## Al8CoTi3 (P2/m), neutral Al vacancy defect (site 4 of 5), 24-site supercell, all Δμ = 0 relative to the elemental phases
r²SCAN+rVV10 results
formation energy: 2.7 eV

## La3As2S (Immm), (100) surface plane, 8.5 Å thick
GAM results
density of states within about 0.2 eV of the Fermi level: 1.958 states/eV per atom

## Al4Cu3 (R-3m)
PET-OMat-S (machine-learned potential) results
shear modulus (Hill average): 42.79 GPa
Young's modulus (Hill average): 112.6 GPa
elastic constant C11: 143.1 GPa
elastic constant C12: 81.31 GPa
elastic constant C13: 63.10 GPa
elastic constant C33: 228.2 GPa

## Cu2Ir3 (R-3m), (10-11) surface plane, 9.2 Å thick
BEEF-vdW results
work function: 5.3 eV

## BiRu2O6 (P-31m)
hybrid DFT (HSE06) results
density of states within about 0.4 eV of the Fermi level: 0.585 states/eV per atom

## CdZnLi8N4 (P2/m)
DFT (PBEsol) results
formation energy: -0.4 eV/atom

## Pt7CoGe4 (Pm)
DFT (PBEsol) results
remark: doubtful: it relaxed to a cell whose proportions differ from the given one's by over 8%
calculated band gap: 0.0 eV

## SnNiPd (P2_1/m), (100) surface plane, 7.7 Å thick
hybrid DFT (HSE06) results
work function: 4.3 eV

## Li2BaCaP2 (P-3m1), Cs substituting for Ba, 1 in 4
vdW-DF3-opt1 results
substitution energy: 2.3 eV

## Hf6C3N2O (P-1), neutral N vacancy defect, cell size N_atoms = 36
HSEsol results
density of states within about 0.4 eV of the Fermi level: 0.207 states/eV per atom

## W3Ta3C2N4 (P3m1)
PET-OMAD-S (machine-learned potential) results
formation energy: -0.8 eV/atom

## Ti4CuAg5 (Amm2)
DFT (PBEsol) results
density of states within about 0.4 eV of the Fermi level: 0.961 states/eV per atom
spin polarisation near the Fermi level: 4.30 %
largest spin moment on one atom: 0.508 μB

## Zn2AuPt3 (P4/mmm), (110) surface plane, 10.1 Å thick
DFT (r2SCAN) results
surface energy: 1.6 J/m2

## Bi4Pt2PdNi (P2/m)
DFT (PBEsol) results
volume: 22 Å³/atom

## Ni7PtSi4 (I-42m)
DFT (r2SCAN) results
formation energy: -0.4 eV/atom

## SnFeLaCaO6 (Pc), N atom occupying an O lattice site (site 6 of 6), site fraction 1/24
DFT (r2SCAN) results
remark: not the ground state
lattice constant a: 5.534 Å
lattice constant b: 5.654 Å
lattice constant c: 9.625 Å
mean distance from the doped site to its 2 nearest neighbours: 1.971 Å
change in volume per atom: -0.285 %